DFT results

compound  symmetry  case  method  remark  result  measured
lithium metatitanate  Cmmm  -  r²SCAN  -  average ε_∞ 4.592; static refractive index n(0) averaged over directions 2.143  -
Sr2MgSb2  Cmc21  -  AK13  -  average ε_∞ 7.265; static refractive index n(0) averaged over directions 2.695  -
Na3La2AcTe6  C2/m  -  r²SCAN  -  average ε_∞ 6.124; static refractive index n(0) averaged over directions 2.475  -
AgVF6  C2/m  -1% uniaxial strain along [010]  GGA-PBEsol  doubtful  average ε_∞ 4.520; static refractive index n(0) averaged over directions 2.126  -
barium germanate  P212121  -  r2SCAN+D3(BJ)-ATM  -  average ε_∞ 3.074; static refractive index n(0) averaged over directions 1.753  BaGeO3 (hexagonal): refractive index 1.726 (at 589 nm, greatest principal value)
zinc hexafluorostannate  R-3  +3% equibiaxial strain in (0001), other strain components zero  r2SCAN+D3(BJ)  -  average ε_∞ 2.193; static refractive index n(0) averaged over directions 1.481; birefringence Δn (n_e − n_o) 0.010  -
Sr2ScO3Cl  P4/nmm  -  r2SCAN+D3(BJ)-ATM  -  average ε_∞ 3.568; static refractive index n(0) averaged over directions 1.889; birefringence Δn (n_e − n_o) -0.010  -
Rb2Na2ZrS3Se  P1  -  r²SCAN  -  average ε_∞ 2.955; static refractive index n(0) averaged over directions 1.719  -
aluminium selenide  Cc  (001)-plane biaxial strain: +1%  HLE16  -  average ε_∞ 4.683; static refractive index n(0) averaged over directions 2.164  -
Y2GaN3  Immm  -  r²SCAN  -  average ε_∞ 8.513; static refractive index n(0) averaged over directions 2.918  -
NaZnP  P63/mmc  -  GGA-PBEsol  doubtful  average ε_∞ 9.331; static refractive index n(0) averaged over directions 3.055  -
Rb2PdF3Br  Amm2  -  GGA-PBEsol  -  average ε_∞ 2.805; static refractive index n(0) averaged over directions 1.675  -
CsRbLi2I4  Imm2  -  GGA-PBEsol  -  average ε_∞ 3.213; static refractive index n(0) averaged over directions 1.793  -
titania(B)  C2/m  +2.25% [001]/[010] shear strain  r2SCAN+D3(BJ)-ATM  -  average ε_∞ 5.535; static refractive index n(0) averaged over directions 2.353  unstrained TiO2 (anatase, I41/amd): refractive index 2.55 (visible); unstrained TiO2 (rutile, P42/mnm): electronic permittivity 7.3 (square of refractive index)
YSbS3  P21/m  -  GGA-PBEsol  doubtful  average ε_∞ 11.18; static refractive index n(0) averaged over directions 3.344  -
BaPbBO3Br  P3  -  r²SCAN  -  average ε_∞ 3.138; static refractive index n(0) averaged over directions 1.771; birefringence Δn (n_e − n_o) -0.025  -